Calculated properties

Task: estimate the TASK result for interstitial O near the a-Al2O3/a-InGaZn4O7 interface (6.7 Å into amorphous InGaZn4O7 from interface 1, bonded to 2 O at charge +2 and to 1 Ga + 1 In + 2 Zn at charge -2) (remark: one site in one model; shallow levels aren't counted).
Answer: lowest-formation-energy charge state with the Fermi level at the valence band edge of amorphous InGaZn4O7 1 e and defect charge state with the Fermi level at the conduction band edge of amorphous InGaZn4O7 -2 e

Task: estimate the hybrid DFT (HSE06) result for silicon substituting for hafnium near the interface of amorphous HfO2 on amorphous InGaZn4O7 (2.5 Å from interface 1 in a-HfO2, coordinated by 7 O) (remark: one site in one model; shallow levels aren't counted; includes a wider rearrangement of the stack).
Answer: lowest-formation-energy charge state with the Fermi level at the valence band edge of amorphous InGaZn4O7 2 e and defect charge state with the Fermi level at the conduction band edge of amorphous InGaZn4O7 0.00 e